DFT results

Task: estimate the HSE result for Cd substituting for Au (6-fold site) in ScAuOSe (space group P21) (1 in 8) (remark: doubtful: it includes the strain energy of another functional's geometry).
Answer: energy of substitution 0.30 eV